Simulation summary

| crystal | theory | result |
|---|---|---|
| hexagonal copper(II) sulfide (0001) on hexagonal Al5C3N(0001) | r²SCAN+rVV10 | shortest film–substrate distance 2.11 Å; potential step due to the interface dipole 1.43 eV |
| cubic SiC2N4(110) on cubic indium antimonide (110) | r²SCAN+rVV10 | shortest film–substrate distance 3.51 Å |
| Cmcm BaPd(010) on 4H SiC(0001)A | r²SCAN+rVV10 | shortest film–substrate distance 2.09 Å; potential step due to the interface dipole -3.06 eV |
| tetragonal niobium arsenide (001) on orthorhombic SrGd2O4(001) | r²SCAN+rVV10 | shortest film–substrate distance 2.22 Å; potential step due to the interface dipole 0.78 eV |
| trigonal bismuth phosphate (10-10) on monoclinic vanadium pentoxide (001) | r²SCAN+rVV10 | shortest film–substrate distance 2.60 Å |
| P21/c Ag2SiS3(001) on F-43m BP(100) | r²SCAN+rVV10 | shortest film–substrate distance 1.87 Å |
| orthorhombic osmium diphosphide (101) on cubic gallium antimonide (100) | r²SCAN+rVV10 | shortest film–substrate distance 2.31 Å |
| hexagonal copper(II) sulfide (0001) on cubic cadmium sulfide (110) | r²SCAN+rVV10 | shortest film–substrate distance 2.32 Å; potential step due to the interface dipole 0.21 eV |
| zinc-blende boron nitride (100) on tetragonal AgYTe2(001) | r²SCAN+rVV10 | shortest film–substrate distance 2.27 Å |
| I41md TaP(001) on Pmc21 ScAlN2(010) [wurtzite (10-10)] | r²SCAN+rVV10 | shortest film–substrate distance 2.66 Å; potential step due to the interface dipole 1.61 eV |
| cubic PtAl(111) on trigonal praseodymium oxyselenide (0001) | r²SCAN+rVV10 | shortest film–substrate distance 1.75 Å; potential step due to the interface dipole 1.09 eV |
| silicon carbide (100) (F-43m) on orthorhombic osmium diphosphide (101) | r²SCAN+rVV10 | shortest film–substrate distance 1.77 Å |
| I41md NbP(001) on I4/mmm Sr2ZnN2(001) | r²SCAN+rVV10 | shortest film–substrate distance 3.07 Å; potential step due to the interface dipole 2.73 eV |
| tetragonal zinc diphosphide (001) on zinc-blende boron nitride (100) | r²SCAN+rVV10 | shortest film–substrate distance 1.99 Å |
| tetragonal niobium phosphide (001) on trigonal Cs2PtC2(11-20) | r²SCAN+rVV10 | shortest film–substrate distance 2.49 Å |
| orthorhombic platinum silicide (100) on trigonal germanium dioxide (10-10) | r²SCAN+rVV10 | shortest film–substrate distance 1.64 Å; potential step due to the interface dipole -0.57 eV |
| trigonal silica(10-10) on cubic zinc sulfide (110) | r²SCAN+rVV10 | shortest film–substrate distance 1.88 Å |
| hexagonal copper(II) sulfide (0001) on orthorhombic InGaN2(010) [wurtzite (10-10)] | r²SCAN+rVV10 | shortest film–substrate distance 2.00 Å; potential step due to the interface dipole 0.91 eV |
| tetragonal niobium arsenide (001) on tetragonal Rb2CaH4(001) | r²SCAN+rVV10 | shortest film–substrate distance 3.16 Å; potential step due to the interface dipole 0.97 eV |
| cubic SiC2N4(110) on skutterudite iridium triantimonide (110) | r²SCAN+rVV10 | shortest film–substrate distance 3.24 Å |
| cubic niobium monoxide (110) on silica(100) (P4_12_12) | r²SCAN+rVV10 | shortest film–substrate distance 1.62 Å |
| full-Heusler Co2MnAl(100) on tetragonal krypton difluoride (101) | r²SCAN+rVV10 | shortest film–substrate distance 1.75 Å; potential step due to the interface dipole -1.94 eV |
| tetragonal niobium arsenide (001) on monoclinic scandium disilicate (010) | r²SCAN+rVV10 | shortest film–substrate distance 2.96 Å; potential step due to the interface dipole 0.11 eV |
| Fm-3m PaN(111) on 4H SiC(0001)A | r²SCAN+rVV10 | shortest film–substrate distance 2.23 Å; potential step due to the interface dipole -2.79 eV |
| cubic ceria(110) on cubic SiC2N4(110) | r²SCAN+rVV10 | shortest film–substrate distance 1.61 Å |
| Fddd TiSi2(010) on I-42d SiO2(101) | r²SCAN+rVV10 | shortest film–substrate distance 1.80 Å |
| fcc cobalt(111) on cubic boron phosphide (111)B | r²SCAN+rVV10 | shortest film–substrate distance 1.93 Å; potential step due to the interface dipole 0.56 eV |
| orthorhombic Zr2Se(100) on silica(001) (P4_32_12) | r²SCAN+rVV10 | shortest film–substrate distance 1.95 Å; potential step due to the interface dipole -2.40 eV |
| trigonal platinum diselenide (0001) on 4H silicon carbide (0001)A | r²SCAN+rVV10 | shortest film–substrate distance 1.90 Å; potential step due to the interface dipole -1.07 eV |
| orthorhombic dimolybdenum carbide (010) on rhombohedral gallium oxide (10-11) | r²SCAN+rVV10 | shortest film–substrate distance 2.05 Å; potential step due to the interface dipole -1.13 eV |
| face-centered cubic gold(111) on cubic zinc sulfide (111)A | r²SCAN+rVV10 | shortest film–substrate distance 2.66 Å; potential step due to the interface dipole 0.67 eV |
| orthorhombic perovskite barium titanate (100) on cubic cadmium selenide (100) | r²SCAN+rVV10 | shortest film–substrate distance 2.10 Å |